First-principles data

Within DFT-r2SCAN, a Ga atom (neighbours O at 1.83, 1.83, 1.85 and 1.88 Å; nearest metal Zn at 3.06 Å; 3.59 Å from the defect) at interstitial H (charge 0; as H on metal; nearest metals Zn at 1.7 Å, Zn at 1.8 Å, Ga at 3.1 Å, Zn at 3.4 Å and Ga at 3.6 Å) in amorphous InGaZnO4 of low density (5.53 g/cm³) (remark: a learned potential made the glass; the structure isn't a minimum in HSE06; this form is never the stable one in HSE06) is found to have a s-orbital spin population in the atom's PAW sphere of -0.003 electrons, a p-projected spin density integrated over the atomic PAW sphere of -0.004 electrons and a l = 2 spin population in the atom's PAW augmentation sphere of 0.002 electrons.
monoclinic (P21/c) HfO2 (clamped to the polar phase's (111) plane at -2% biaxial strain, in its own lowest orientation) was studied in DFT-r2SCAN (remark: not checked against measurements; the monoclinic phase is strongly distorted), where its energy relative to the polar orthorhombic Pca2_1 film equals -7.0 meV per formula unit.
Hacac adsorbed on Al/Rh-terminated RhAl(110) (Hacac: acetylacetone (enol)) was studied in detailed balance with unit sticking on r2SCAN+rVV10//rev-vdW-DF2 (remark: the same calculation in rev-vdW-DF2 missed its lab check on binding energies), where its log₁₀ of the desorption rate coefficient in s⁻¹ at 200 °C equals 5.2, its log₁₀ of the desorption rate coefficient in s⁻¹ at 300 °C equals 7.8 and its log₁₀ of the desorption rate coefficient in s⁻¹ at 400 °C equals 9.5.
Within rev-vdW-DF2, a subsurface H interstitial in NiSi(010) (Ni/Si termination) (axes b < a < c, 1.7 H atoms/nm², most stable site up to 2.15 Å deep) is found to have a smallest of the three hydrogen vibration frequencies in the rigid-lattice approximation of 779 cm^-1, a frequency ν of the second stiffest of the three localized H modes with the host held fixed of 1170 cm^-1 and a highest of three vibrational eigenfrequencies with only the H atom free to move of 1488 cm^-1.
Within r2SCAN-D4//ωB97X-D3(BJ), the gas-phase dissociative ionization e⁻ + Se(NHMe)2 → Se(NHMe)⁺ + NHMe + 2 e⁻ (remark: not checked against measurements) is found to have a thermochemical threshold at 0 K of 10.01 eV.
Within r2SCAN+rVV10, silicon (111) surface, initially bare with a (2×2) adatom and rest-atom structure, with 11.7 × 10¹⁴ H atoms/cm² adsorbed (simulation cell with a 1.53 nm² cross-section parallel to the surface) (remark: a rebuilt layer, which a real surface needn't reach) is found to have a broken back-bond count per simulation cell of 9.
Within scalar-relativistic r2SCAN, the Ni + Bi system (two neutral atoms in free space) (sign convention: + for a positive Bi end, state: lowest found) is found to have a dipole moment function μ(R) at R = 0.8 Å of 0.53 D, a dipole moment function μ(R) at R = 0.9 Å of -1.07 D, a dipole moment function μ(R) at R = 1 Å of 0.38 D, a dipole moment function μ(R) at R = 1.1 Å of -0.71 D, a dipole moment function μ(R) at R = 1.2 Å of -0.59 D and a dipole moment function μ(R) at R = 1.3 Å of 0.83 D.
An O atom (bonded to 2 Si at 1.61 to 1.64 Å with an angle of 151°; 4.1 Å from the defect's centre; 0.9 Å into the amorphous SiO2 from the interface) at a Si dangling bond (backed by three Si, a centre of the Pb family) (charge +1; 1.2 Å into the Si from the interface) in a stack of SiO2 on (111)-oriented Si was studied in r2SCAN ΔSCF on HSE06 geometries (remark: atoms' shifts narrowly missed their lab check; one small model of the interface; a final state kept from drawing electrons into an empty level), where its defect-induced shift in the O 1s binding energy of the same atom equals 0.29 eV.